According to rVV10, an atomically thin sheet of MgTe (magnesium telluride) in R-3m (1 layer) has an ionization energy of 6.0 eV.